Simulation summary

Task: estimate the r²SCAN result for the (33-62) twinning boundary in the WC-type phase of MoP.
Answer: shortest Mo-Mo contact 2.79 angstrom, min. Mo-P interatomic distance, d_min 2.32 angstrom and shortest P-P contact 2.57 angstrom